First-principles data

CuAu-I ordered InGaAs2, C–C complex (C_As–C_As), +2 charge state, (001) monolayer superlattice of In and Ga planes approximating the largely random alloy / DFT-r2SCAN (remark: leaves out electrons in basins with no nucleus) / As Bader charge (one atom, 5.4 Å from the defect center): -0.69 e / Ga Bader charge (one atom, 5.7 Å from the defect center): 0.61 e
gallium monoarsenide, Ga monovacancy, q = -3 / DFT-r2SCAN / average net Bader charge of 4 arsenic atoms at a distance of 2.2 Å from the defect centre: -0.51 e / average net Bader charge of 12 gallium atoms at a distance of 3.9 Å from the defect centre: 0.63 e
α-quartz SiO2 [P3221], As on Si's site, charge -1, atom: As with 4 O at 1.83 to 1.94 Å, part of the defect / DFT-r2SCAN / ground-state Bader charge of As: 1.86 e